First-principles data

a learned potential, in random cells that it relaxed and DFT didn't gives ordered Hg<sub>0.2</sub>Cd<sub>0.8</sub>S in R3m (pair: Cd Hg) a MLIP ordering energy (MLIP-relaxed cells, no DFT relaxation) of 0.0 meV atom⁻¹.
a learned potential, in random cells that it relaxed and DFT didn't predicts that Co<sub>3</sub>Ni<sub>13</sub> in Im-3m has a MLIP ordering energy (MLIP-relaxed cells, no DFT relaxation) of -4 meV atom⁻¹.